Calculated properties

| formula | functional | smallest bond length between N of the adsorbate and Pt of the surface [angstrom] | N–H bond distance in the adsorbate [angstrom] |
|---|---|---|---|
| NH adsorbed on the Pt(111) surface | rev-vdW-DF2 | 2.00 | 1.03 |